two-step (AB) thermal ALD of Rh on single-crystal Rh(111), A = Rh(CH2CHCH2)3, B = CH3CH(CH3)OH, doses: 10 Pa for 2 s then 100 Pa for 10 s, with 5 s purges / a mean-field microkinetic model on RPBE//rev-vdW-DF2 (worse than guessing on published processes) (remark: this model missed its lab check; the model has no sink for the precursor's carbon, so any that stays limits growth; no growth of Rh; that may be false, as this functional puts deposition too far uphill) / net growth per cycle (GPC) of Rh at 100 °C 0.00 atoms/nm² / net growth per cycle (GPC) of Rh at 200 °C 0.00 atoms/nm² / net growth per cycle (GPC) of Rh at 300 °C 0.00 atoms/nm² / net growth per cycle (GPC) of Rh at 400 °C 0.00 atoms/nm²